trigonal Co<sub>2</sub>NiSi<sub>6</sub> (cobalt nickel silicide) (P-3m1), under an applied pressure of 4 GPa / DFT (LDA) / density of states within about 0.2 eV of the Fermi energy: 0.213 states/eV per atom
rhombohedral Cd<sub>2</sub>FP (R-3m), under an applied pressure of 5 GPa / DFT (LDA) (remark: doubtful) / density of states within about 0.2 eV of the Fermi energy: 0.045 states/eV per atom
CsCl-type CoFe / DFT-PBE / density of states within about 0.2 eV of the Fermi energy: 0.682 states/eV per atom / ⟨v<sub>F</sub>⟩: 4.006 10⁵ m/s / spin polarization near the Fermi level: -53.94 % / maximum atom-resolved spin moment: 2.802 μB; vs measured: ordered moment = 3 μB (B2, for Fe, ordered alloy, approximate value, polarised neutron diffraction)
rhombohedral ordered Ta<sub>0.25</sub>Nb<sub>0.75</sub>C (R-3m), constrained to the TaNb<sub>3</sub>N<sub>4</sub> lattice / DFT-r2SCAN / density of states within about 0.2 eV of the Fermi energy: 0.333 states/eV per atom